Simulation summary

α-cristobalite SiO2(101) surface with 2.4 trimethylsiloxy and 2.4 OH groups per nm², gain peak (mostly the O-H stretch of weakly hydrogen-bonded OH bonded to Si) in the infrared difference spectrum (after less before, reacting groups only, field normal to the surface, 20 cm-1 line width) of the step O-H* + HfCl4 → O-HfCl3* + HCl, A_cell = 1.6 nm² by r²SCAN+rVV10 (remark: such values missed their lab check in r2SCAN+rVV10; one of several forms of this termination; the product may have lower forms) => harmonic wavenumber 3806 cm-1